Simulation summary

| compound | case | functional | remark | quadrupole interaction constant C_Q of the ⁷¹Ga nucleus [MHz] |
|---|---|---|---|---|
| amorphous InGaZnO4 | Ga atom (bonded to 4 O; 3.27 Å from the defect) at an O vacancy holding one H (charge +1; as H on metal; the missing O was bonded to 3 In and 1 Zn; nearest metals Zn at 1.8 Å, In at 2.2 Å, In at 2.3 Å, In at 2.5 Å and Zn at 3.0 Å) | HSE06 on r2SCAN geometries | such values missed their lab check; a learned potential made the glass | -20.5 |